Computed values

| Crystal | Space group | Case | Functional | Result | measured |
|---|---|---|---|---|---|
| Sr4Fe3ZrO12 | R-3 | - | PBEsol+DMFT at 600 K | share of the density of states projected onto magnetic ions at the poorer edge of that gap 0.0 % | - |
| triclinic Ba2SeBr3 | No. 2 | - | rev-vdW-DF2 | ρ_calc 4.76 g/cm^3; ΔE vs. competing phases 23 meV/atom | - |
| tetragonal WSrO4 | No. 141 | - | DFT-PBE | net magnetic moment μ 0.00 Bohr magnetons per atom | - |
| rhombohedral Lu2CO | No. 166 | - | DFT (r2SCAN) | formation energy from the elements -2.01 eV atom⁻¹ | - |
| G-phase Co16Hf6Ge7 | - | - | DFT (r2SCAN) | volume 13.1 Å³/atom | - |
| monoclinic Pd2LiF5 | No. 15 | - | DFT (r2SCAN) | volume 12.7 Å³/atom | - |
| hexagonal Pb2BaI6 | No. 189 | - | vdW-DF-cx | formation energy from the elements -0.96 eV atom⁻¹ | - |
| zircon-type PuSiO4 | - | - | DFT (r2SCAN) | volume 12.6 Å³/atom | - |
| hexagonal FeCsH3 | No. 194 | - | DFT (r2SCAN) | formation energy from the elements -0.10 eV atom⁻¹ | - |
| ThOs3B2 | P6/mmm | - | DFT (r2SCAN) | formation energy from the elements -0.40 eV atom⁻¹ | - |
| KHSO4 | P21/m | - | r2SCAN+rVV10 | ρ_calc 2.42 g/cm^3; atomisation energy per atom 4.23 eV atom⁻¹ | KHSO4 (Pbca): density 2.31 g/cm³ (298 K) |
| hexagonal Mg3Ca3Sb4 | No. 186 | - | hybrid DFT (HSE06) | computed smallest valence-to-conduction band separation at the same k-point 1.59 eV | - |
| K2URuO6 | Fm-3m | - | DFT (r2SCAN) | formation energy from the elements -2.33 eV atom⁻¹ | - |
| hexagonal BiTeI | No. 186 | - | r2SCAN+D3 | volume 38.9 Å³/atom | - |
| tetragonal K28Rb9Cl37 | No. 115 | - | DFT (r2SCAN) | volume 36.0 Å³/atom | - |
| orthorhombic Al2Pt3 | No. 62 | - | DFT-PBE | shear modulus 72 GPa; Young modulus 192 GPa | - |
| trigonal Cs3As2Cl9 | No. 164 | - | r2SCAN+rVV10 | volume 29.5 Å³/atom | - |
| monoclinic FeTaScSi2 | No. 12 | - | DFT (r2SCAN) | formation energy from the elements -0.58 eV atom⁻¹ | - |
| orthorhombic NiGdGe3 | No. 65 | - | DFT (r2SCAN) | formation energy from the elements -0.59 eV atom⁻¹ | - |
| rhombohedral CsBrF2 | No. 166 | - | r2SCAN+rVV10 | B0 24 GPa | - |
| PdUO4 | P21/c | - | DFT (r2SCAN) | net magnetic moment μ 0.00 Bohr magnetons per atom | - |
| orthorhombic CuLiAsO4 | No. 74 | - | the learned potential PET-MAD, at its own relaxed structure and not DFT's | MLIP-relaxed volume 9.71 Å³/atom; MLFF-predicted E_form after MLFF relaxation -1.378 eV atom⁻¹; formation energy with respect to competing phases, with relaxations and energies from the same ML interatomic potential 55 meV/atom | - |
| cubic PtLaSb | No. 216 | no spin | DFT (r2SCAN) | formation energy from the elements -1.30 eV atom⁻¹ | - |
| monoclinic Sr4MgCrO10C2 | No. 5 | - | r2SCAN+U+rVV10 | computed smallest valence-to-conduction band separation at the same k-point 2.75 eV | - |
| hexagonal Be2Ni3Mg | No. 191 | - | DFT (r2SCAN) | B0 141 GPa | - |
| tetragonal InLaTe2 | No. 109 | - | hybrid DFT (HSE06) | computed smallest valence-to-conduction band separation at the same k-point 0.73 eV; ρ_calc 6.77 g/cm^3; ΔE vs. competing phases -13 meV/atom | - |
| monoclinic Mn2CoO4 | No. 8 | - | r2SCAN+U | net magnetic moment μ 0.71 Bohr magnetons per atom | Mn2CoO4 (spinel): saturation moment per atom 0.014 μB (4 K) |
| rhombohedral TiEuN2 | No. 166 | - | DFT (r2SCAN) | net magnetic moment μ 0.00 Bohr magnetons per atom | - |
| orthorhombic AlCaBO4 | No. 62 | - | G0W0 from r2SCAN | offset of the lowest direct bandgap above the fundamental bandgap in one-shot GW before excitonic corrections 0.29 eV | - |
| monoclinic FeBaO3 | No. 12 | - | DFT (r2SCAN) | ρ_calc 6.19 g/cm^3; ΔE vs. competing phases 11 meV/atom; atomisation energy per atom 5.30 eV atom⁻¹ | FeBaO3 (perovskite type): density 6.303 g/cm³ (X-ray cell volume) |
| BaPd3Ge2 | P6/mmm | - | DFT (r2SCAN) | formation energy from the elements -0.62 eV atom⁻¹ | - |
| orthorhombic CuRbGeS3 | No. 17 | - | r2SCAN+rVV10 | ρ_calc 4.04 g/cm^3; ΔE vs. competing phases 47 meV/atom; atomisation energy per atom 3.77 eV atom⁻¹ | - |